Relaxed structures from a DFT study of Ge on As's site at the As core of the 90° Shockley partial in GaAs (F-43m)

They can include metastable forms and reference structures, such as a clean host or a free molecule. Learned potentials proposed many of the starting structures, and made any amorphous part.

The defect in the dipole's cell (As287Ga288Ge, charge -1), relaxed in r2SCAN:
576
Lattice="19.6274 -19.6999 0.0151 21.968 19.6999 -0.0305 0 0 16.0337" pbc="T T T"
As 20.425 -16.828 0.011
Ga 22.716 -16 0.01
As 15.681 -13.528 0.011
As 22.621 -13.542 0.007
Ga 18 -12.709 0.012
As 10.981 -10.246 0.021
As 17.97 -10.247 0.008
Ga 20.289 -9.434 0.006
As 20.325 -6.974 0.006
As 27.2 -6.993 -0.001
Ga 22.642 -6.153 0.002
Ga 29.503 -6.201 0.02
Ga 8.595 -6.113 0.017
Ga 15.704 -6.137 0
As 36.221 -3.805 0.002
As 8.502 -3.657 0.017
As 22.765 -3.693 0
As 29.565 -3.748 0.013
Ga 3.805 -2.866 0.015
Ga 18.192 -2.867 0
Ga 25.085 -2.864 -0.007
As 18.536 -0.423 0
Ga 1.098 0.411 0.023
As 35.446 2.831 -0.008
As 21.144 2.87 -0.004
As 14.36 3 -0.01
Ga 23.476 3.707 -0.006
Ga 37.749 3.71 -0.012
Ga 16.642 3.751 -0.001
As 30.604 6.107 0.03
As 16.711 6.185 0.005
As 23.584 6.163 -0.002
Ga 19.005 6.991 -0.002
Ga 25.915 6.976 0.002
Ga 32.942 6.963 0.001
As 12.132 9.408 -0.014
As 19.023 9.436 0.002
As 25.948 9.437 -0.001
Ga 14.428 10.208 0.025
Ga 21.319 10.267 -0.006
Ga 28.274 10.262 0.01
As 21.277 12.721 -0.008
As 28.246 12.727 -0.006
Ga 16.689 13.467 -0.014
Ga 23.579 13.545 -0.012
As 23.469 15.999 -0.021
Ga 18.834 16.806 -0.022
As 3.443 -0.416 0.078
Ga 7.907 0.397 0.057
Ga 30.599 3.619 0.085
As 14.403 12.643 0.069
Ga 31.87 -2.991 0.225
Ga 13.889 0.618 0.269
As 32.448 -0.628 0.72
Ga 11.644 0.608 1.301
Ge 34.746 -0.622 1.744
Ga 12.179 -6.047 1.943
As 12.241 -3.565 1.851
Ga 24.33 0.425 1.932
As 10.97 2.93 1.894
Ga 8.7 7.006 1.944
As 16.971 -16.824 2.013
Ga 19.273 -15.992 2.016
As 19.167 -13.536 2.012
As 26.043 -13.51 1.988
Ga 14.47 -12.742 2.016
Ga 21.472 -12.718 2.009
As 14.467 -10.258 2.009
As 21.438 -10.262 2.007
As 28.302 -10.263 1.988
Ga 30.611 -9.513 2
Ga 9.818 -9.384 2.03
Ga 16.801 -9.431 2.014
Ga 23.739 -9.436 2.006
As 30.601 -7.09 2.007
As 16.841 -6.962 2.019
As 23.768 -6.983 2.005
As 9.829 -6.893 2.016
Ga 19.178 -6.151 2.012
Ga 26.073 -6.176 2
As 5.023 -3.669 2.026
As 19.307 -3.691 2.016
As 26.165 -3.72 1.998
Ga 35.108 -2.991 2.023
Ga 21.645 -2.858 2.002
Ga 28.469 -2.933 2.009
Ga 14.685 -2.807 1.978
As 28.773 -0.475 1.954
As 21.974 -0.41 1.984
Ga 17.502 0.412 2.031
Ga 39.25 0.413 1.978
As 4.234 2.87 1.998
As 17.718 2.869 2.004
As 24.64 2.873 1.987
Ga 34.174 3.572 2.01
Ga 6.488 3.75 1.96
Ga 20.021 3.698 2.003
Ga 27.015 3.668 1.997
Ga 13.212 3.819 1.968
As 27.091 6.139 2
As 34.102 6.077 1.994
As 13.27 6.237 2.001
As 20.129 6.153 2.003
Ga 29.441 6.944 2.041
Ga 15.574 6.985 2.01
Ga 22.437 6.988 2.002
As 15.58 9.419 2.025
As 22.471 9.446 2.001
As 29.464 9.433 2.014
Ga 17.87 10.242 2.008
Ga 24.786 10.273 2.001
As 17.828 12.685 2.007
As 24.759 12.733 1.995
Ga 20.109 13.531 1.997
Ga 27.077 13.571 2.001
As 19.994 15.982 1.985
Ga 22.274 16.817 1.981
As 21.948 19.273 1.986
Ga 32.883 -6.3 2.115
Ga 7.343 -2.791 2.063
As 15.212 -0.398 2.059
Ga 4.645 0.421 2.065
As 31.716 2.766 2.133
As 32.863 -3.883 2.232
As 7.03 -0.338 2.202
Ga 31.032 0.381 2.409
As 11.756 -0.36 3.632
Ga 35.606 0.402 3.814
Ga 11.191 -2.748 3.912
As 38.039 -0.421 3.923
Ga 27.643 0.404 3.908
Ga 9.857 3.799 3.923
As 9.845 6.231 3.941
As 20.434 -16.826 4.017
Ga 22.725 -15.998 4.02
As 15.676 -13.54 4.014
As 22.616 -13.546 4.014
Ga 17.997 -12.718 4.014
Ga 24.907 -12.725 4.007
As 10.982 -10.257 4.026
As 17.972 -10.258 4.013
As 24.864 -10.278 4.007
Ga 27.159 -9.48 3.997
Ga 13.305 -9.384 4.005
Ga 20.29 -9.441 4.011
As 20.328 -6.983 4.01
As 27.158 -7.046 4.005
As 13.324 -6.895 3.983
Ga 29.468 -6.333 4.009
Ga 22.641 -6.154 4.007
Ga 15.681 -6.107 4.02
Ga 8.673 -5.998 4.027
As 29.462 -3.919 3.998
As 36.233 -3.787 4.031
As 22.76 -3.699 4.003
As 15.779 -3.641 4.03
As 8.699 -3.491 4.03
Ga 3.779 -2.878 4.018
Ga 25.075 -2.877 3.998
Ga 18.162 -2.848 4.017
As 3.44 -0.423 4.017
As 25.344 -0.423 3.977
Ga 1.12 0.416 3.994
Ga 14.054 0.396 4.046
Ga 20.874 0.421 4.022
As 28.153 2.828 4.025
As 14.286 2.87 3.956
As 21.157 2.872 4.003
As 35.414 2.863 4.012
As 7.573 2.996 3.989
Ga 16.581 3.684 4.001
Ga 23.49 3.703 3.995
Ga 37.742 3.698 3.98
As 16.681 6.138 4.012
As 23.598 6.165 4
Ga 32.944 6.948 4.007
Ga 12.136 7.015 4.003
Ga 18.981 6.961 4.006
Ga 25.929 6.988 4.001
As 12.128 9.441 4.009
As 19.011 9.412 4.007
As 25.971 9.458 4
Ga 14.437 10.195 4.038
Ga 21.306 10.253 4.005
Ga 28.302 10.303 4.01
As 21.268 12.707 3.999
As 28.306 12.787 3.999
Ga 16.689 13.478 4.025
Ga 23.568 13.534 3.996
As 23.451 15.987 3.986
Ga 18.833 16.833 3.981
As 18.525 -0.405 4.075
Ga 30.581 3.604 4.127
As 30.6 6.095 4.072
As 14.421 12.62 4.077
Ga 31.678 -3.047 4.225
Ga 8.069 0.607 4.288
As 31.161 -0.638 4.749
Ga 10.308 0.599 5.325
As 28.861 -0.623 5.758
As 34.799 -0.468 5.932
Ga 39.24 0.41 5.911
As 10.94 2.922 5.904
As 16.955 -16.828 6.015
Ga 19.265 -16 6.02
As 19.159 -13.542 6.021
As 26.043 -13.505 6.025
Ga 14.508 -12.7 6.018
Ga 21.466 -12.725 6.02
As 21.43 -10.268 6.018
As 28.308 -10.261 6.001
As 14.485 -10.231 6.006
Ga 30.61 -9.482 6.029
Ga 9.818 -9.389 6.03
Ga 16.816 -9.422 6.015
Ga 23.732 -9.445 6.01
As 30.605 -7.053 6.037
As 16.855 -6.962 6.01
As 23.756 -6.995 6.013
As 9.828 -6.898 6.028
Ga 19.188 -6.152 6.013
Ga 26.061 -6.203 6.01
Ga 12.175 -6.049 6.007
As 26.13 -3.757 6.011
As 4.998 -3.699 6.014
As 19.317 -3.696 6.009
As 12.229 -3.562 6.005
Ga 28.431 -3.027 5.983
Ga 21.653 -2.864 6.01
Ga 35.083 -2.935 6.009
Ga 7.304 -2.81 6.013
As 21.987 -0.418 6.019
Ga 24.305 0.438 6
As 4.231 2.876 6.012
As 17.697 2.865 6.011
As 24.623 2.883 6.008
Ga 13.231 3.712 5.97
Ga 20.015 3.687 6.004
Ga 26.982 3.698 6
Ga 34.239 3.699 6.035
Ga 6.496 3.754 6.018
As 20.124 6.146 6.009
As 13.256 6.161 5.99
As 27.08 6.16 6.013
As 34.152 6.162 6.016
Ga 8.708 7 5.962
Ga 15.554 6.958 6.018
Ga 22.435 6.977 6.004
Ga 29.426 6.972 6.046
As 15.574 9.398 6.039
As 22.469 9.435 6.006
As 29.458 9.451 6.022
Ga 17.87 10.217 6.015
Ga 24.784 10.258 6.004
As 17.84 12.658 6.015
As 24.75 12.716 5.999
Ga 20.113 13.532 6.002
Ga 27.065 13.548 5.997
As 20 15.989 5.986
Ga 22.281 16.826 5.99
As 21.972 19.285 5.967
Ga 32.901 -6.285 6.09
Ga 14.641 -2.779 6.056
As 6.748 -0.401 6.094
Ga 4.467 0.412 6.054
Ga 17.326 0.42 6.071
As 31.914 2.817 6.149
As 32.869 -3.852 6.167
As 14.932 -0.33 6.197
Ga 32.565 0.428 6.446
As 10.199 -0.386 7.635
Ga 10.814 -2.773 7.912
As 25.51 -0.421 7.937
Ga 27.907 0.415 7.892
Ga 35.929 0.387 7.889
Ga 9.872 3.77 7.924
As 20.428 -16.827 8.026
Ga 22.719 -15.999 8.026
As 15.678 -13.531 8.027
As 22.622 -13.54 8.023
Ga 17.999 -12.711 8.027
Ga 24.904 -12.681 8.016
As 10.98 -10.245 8.04
As 17.969 -10.249 8.025
As 24.878 -10.237 8.016
Ga 13.315 -9.412 8.015
Ga 20.289 -9.435 8.022
Ga 27.183 -9.438 8.005
As 20.325 -6.975 8.023
As 27.202 -6.991 8.016
As 13.355 -6.939 7.99
Ga 22.642 -6.153 8.019
Ga 29.507 -6.201 8.034
Ga 8.595 -6.112 8.033
Ga 15.704 -6.137 8.017
As 36.224 -3.793 8.004
As 8.502 -3.657 8.033
As 15.832 -3.682 8.012
As 22.766 -3.692 8.017
As 29.564 -3.744 8.029
Ga 3.807 -2.865 8.031
Ga 18.191 -2.867 8.017
Ga 25.086 -2.863 8.009
As 18.534 -0.423 8.017
As 38.229 -0.435 7.964
Ga 1.102 0.413 8.036
Ga 20.855 0.422 8.001
As 35.443 2.828 8.021
As 7.629 2.878 7.998
As 21.144 2.87 8.013
As 28.19 2.856 7.982
As 14.36 3 8.007
Ga 23.475 3.708 8.01
Ga 37.755 3.708 8.003
Ga 16.642 3.751 8.017
As 30.604 6.105 8.046
As 9.84 6.204 7.961
As 16.711 6.185 8.023
As 23.584 6.163 8.014
Ga 12.138 6.98 7.992
Ga 19.006 6.989 8.016
Ga 25.915 6.976 8.018
Ga 32.939 6.966 8.018
As 12.133 9.41 8.003
As 19.025 9.434 8.022
As 25.948 9.437 8.015
Ga 14.43 10.207 8.042
Ga 21.32 10.266 8.011
Ga 28.274 10.262 8.026
As 21.279 12.72 8.007
As 28.247 12.727 8.01
Ga 16.688 13.467 8.007
Ga 23.581 13.544 8.005
As 23.471 15.999 7.994
Ga 18.845 16.8 7.995
As 3.446 -0.415 8.095
Ga 7.909 0.398 8.073
Ga 30.596 3.616 8.097
As 14.403 12.645 8.084
Ga 31.877 -3.016 8.229
Ga 13.889 0.618 8.286
As 32.43 -0.626 8.737
Ga 11.644 0.609 9.318
As 34.72 -0.616 9.761
As 12.241 -3.565 9.868
Ga 24.331 0.426 9.948
As 10.97 2.93 9.911
As 16.98 -16.818 10.028
Ga 19.284 -15.988 10.032
As 19.168 -13.534 10.029
As 26.045 -13.507 10.004
Ga 14.472 -12.744 10.033
Ga 21.474 -12.716 10.026
As 14.466 -10.259 10.026
As 21.439 -10.26 10.024
As 28.306 -10.259 10.005
Ga 30.616 -9.508 10.018
Ga 9.817 -9.382 10.047
Ga 16.801 -9.432 10.031
Ga 23.741 -9.434 10.023
As 30.606 -7.081 10.025
As 16.841 -6.963 10.035
As 23.77 -6.982 10.022
As 9.828 -6.891 10.033
Ga 19.178 -6.152 10.028
Ga 26.075 -6.175 10.017
Ga 12.179 -6.046 9.96
As 5.024 -3.669 10.043
As 19.307 -3.691 10.033
As 26.169 -3.718 10.014
Ga 35.107 -3.035 10.028
Ga 21.645 -2.858 10.018
Ga 28.474 -2.932 10.03
Ga 14.685 -2.807 9.995
As 28.792 -0.475 9.963
As 21.975 -0.41 10.001
Ga 17.502 0.411 10.048
Ga 39.269 0.426 9.989
As 4.237 2.871 10.015
As 17.718 2.868 10.021
As 24.64 2.873 10.004
Ga 34.16 3.574 10.026
Ga 20.022 3.697 10.02
Ga 27.015 3.668 10.014
Ga 6.49 3.752 9.976
Ga 13.212 3.82 9.985
As 27.091 6.139 10.017
As 34.1 6.078 10.012
As 13.27 6.238 10.018
As 20.13 6.151 10.02
Ga 8.703 7.01 9.961
Ga 15.575 6.985 10.027
Ga 22.437 6.987 10.019
As 15.58 9.42 10.043
As 22.473 9.445 10.018
As 29.464 9.433 10.03
Ga 17.87 10.242 10.025
Ga 24.788 10.272 10.018
As 17.83 12.688 10.025
As 24.761 12.732 10.012
Ga 20.114 13.525 10.013
Ga 27.079 13.57 10.017
As 20.001 15.978 10.001
Ga 22.281 16.816 9.997
As 21.958 19.273 10.002
Ga 32.892 -6.3 10.132
Ga 7.344 -2.79 10.08
As 15.212 -0.398 10.077
Ga 4.65 0.423 10.079
Ga 29.44 6.944 10.056
As 7.033 -0.337 10.218
As 31.711 2.771 10.154
As 32.854 -3.871 10.256
Ga 31.04 0.391 10.472
As 11.755 -0.36 11.649
Ga 11.191 -2.748 11.929
As 38.072 -0.428 11.931
Ga 27.65 0.404 11.92
Ga 35.679 0.409 11.903
Ga 9.857 3.8 11.94
As 20.439 -16.825 12.034
Ga 22.729 -15.997 12.037
As 15.675 -13.543 12.032
As 22.618 -13.545 12.031
Ga 17.997 -12.719 12.032
Ga 24.909 -12.723 12.024
As 10.981 -10.255 12.042
As 17.971 -10.259 12.03
As 24.865 -10.276 12.024
Ga 27.161 -9.479 12.014
Ga 13.305 -9.384 12.022
Ga 20.29 -9.442 12.028
As 20.328 -6.983 12.027
As 27.159 -7.045 12.022
As 13.324 -6.895 11.999
Ga 29.469 -6.332 12.029
Ga 22.641 -6.154 12.023
Ga 15.681 -6.107 12.037
Ga 8.672 -5.997 12.044
As 29.463 -3.918 12.019
As 22.761 -3.699 12.019
As 15.779 -3.641 12.046
As 8.699 -3.49 12.048
Ga 3.783 -2.878 12.035
Ga 25.077 -2.876 12.015
Ga 18.162 -2.848 12.034
As 3.448 -0.422 12.031
As 25.349 -0.422 11.989
Ga 1.131 0.419 12.009
Ga 20.874 0.42 12.039
As 28.154 2.828 12.041
As 14.285 2.87 11.973
As 21.157 2.871 12.02
As 35.414 2.857 12.016
As 7.573 2.997 12.006
Ga 16.581 3.683 12.018
Ga 23.49 3.703 12.012
Ga 37.751 3.696 11.996
As 16.682 6.138 12.028
As 9.846 6.232 11.958
As 23.598 6.165 12.017
Ga 12.136 7.017 12.019
Ga 18.982 6.959 12.022
Ga 25.929 6.988 12.019
Ga 32.941 6.951 12.024
As 12.129 9.443 12.026
As 19.012 9.41 12.022
As 25.971 9.458 12.018
Ga 21.308 10.251 12.021
Ga 28.302 10.303 12.026
As 21.271 12.706 12.017
As 28.306 12.787 12.016
Ga 16.687 13.485 12.038
Ga 23.571 13.532 12.013
As 23.455 15.986 12.003
Ga 18.846 16.819 11.999
As 36.231 -3.766 12.056
As 18.525 -0.405 12.092
Ga 14.054 0.396 12.063
As 30.598 6.099 12.088
Ga 14.438 10.197 12.056
As 14.421 12.625 12.098
Ga 30.58 3.61 12.153
Ga 31.674 -3.04 12.264
Ga 8.069 0.608 12.306
As 31.159 -0.634 12.785
Ga 10.308 0.599 13.343
As 28.854 -0.625 13.778
As 34.78 -0.473 13.946
Ga 39.257 0.416 13.944
As 10.94 2.922 13.922
As 16.958 -16.826 14.033
Ga 19.267 -15.999 14.037
As 19.159 -13.541 14.039
As 26.043 -13.506 14.042
Ga 14.508 -12.701 14.037
Ga 21.467 -12.725 14.037
As 21.43 -10.268 14.035
As 28.308 -10.261 14.018
As 14.485 -10.231 14.022
Ga 30.61 -9.482 14.047
Ga 9.818 -9.388 14.047
Ga 16.816 -9.422 14.032
Ga 23.732 -9.445 14.027
As 16.855 -6.962 14.026
As 23.755 -6.995 14.029
As 9.828 -6.897 14.045
Ga 19.188 -6.151 14.03
Ga 26.06 -6.204 14.028
Ga 12.175 -6.049 14.024
As 26.128 -3.758 14.027
As 4.998 -3.699 14.032
As 19.318 -3.696 14.025
As 12.229 -3.562 14.022
Ga 28.429 -3.03 14.007
Ga 21.654 -2.864 14.026
Ga 7.303 -2.81 14.031
As 21.989 -0.418 14.034
Ga 24.307 0.437 14.014
As 4.231 2.876 14.03
As 17.697 2.865 14.028
As 24.623 2.883 14.025
Ga 13.231 3.712 13.986
Ga 20.015 3.687 14.021
Ga 26.982 3.697 14.02
Ga 6.496 3.754 14.035
As 20.124 6.146 14.026
As 13.257 6.161 14.007
As 27.08 6.16 14.03
As 34.152 6.161 14.026
Ga 8.708 7 13.979
Ga 15.554 6.959 14.034
Ga 22.435 6.976 14.021
As 22.469 9.435 14.024
As 29.458 9.452 14.039
Ga 17.869 10.218 14.026
Ga 24.784 10.258 14.022
As 17.84 12.66 14.024
As 24.75 12.716 14.016
Ga 20.113 13.532 14.018
Ga 27.065 13.548 14.014
As 20.002 15.988 14.008
Ga 22.283 16.825 14.005
As 21.983 19.285 13.975
As 30.604 -7.053 14.057
Ga 32.899 -6.281 14.114
Ga 35.081 -2.934 14.051
Ga 14.641 -2.779 14.073
As 6.748 -0.401 14.111
Ga 4.467 0.412 14.073
Ga 17.326 0.42 14.088
Ga 34.236 3.697 14.059
Ga 29.425 6.974 14.066
As 15.574 9.399 14.055
As 32.865 -3.85 14.198
As 14.932 -0.33 14.214
As 31.911 2.82 14.167
Ga 32.544 0.429 14.499
As 10.198 -0.387 15.653
Ga 10.814 -2.773 15.929
Ga 27.902 0.415 15.913
Ga 35.913 0.375 15.936
Ga 9.871 3.769 15.941
Ga 24.903 -12.682 16.033
As 24.876 -10.239 16.033
Ga 13.315 -9.412 16.031
Ga 27.18 -9.44 16.022
As 13.355 -6.939 16.007
As 15.832 -3.681 16.028
As 25.506 -0.422 15.954
As 38.227 -0.43 15.966
Ga 20.856 0.422 16.017
As 7.628 2.878 16.015
As 28.191 2.856 15.999
As 9.84 6.203 15.978
Ga 12.138 6.978 16.009
